Calculated properties

B3LYP-D4/C-PCM predicts that the third transition state in the aqueous cleavage of the Si-N bond of Si(NH2)F2-N(SiH3)2 (a cluster model of silicon nitride) by HF2⁻ with NH4⁺ (3 further explicit waters, etchant at 1 mol/L, its parts already together, associative path; at this point: Si-F forms) has a Si(central)–N(leaving) bond length of 1.736 angstrom, a modulus of the imaginary frequency ωi of 100 1/cm, a bond-forming Si–F distance of 2.697 angstrom and an attack angle relative to the bond to the leaving group of 174 °.
rev-vdW-DF2 gives the reaction AlH3(N(CH3)3)* → AlH3* + N(CH3)3* on Al-terminated D023-ZrAl3(110) an Al-N bond length in the transition state (breaking bond) of 3.17 angstrom, a magnitude of the imaginary frequency at the transition state in the rigid-slab approximation of 50 1/cm, a net charge on the adsorbate at the saddle point (Bader partitioning) of -1.21 e and a zero-point energy correction to the forward activation energy of -0.07 eV.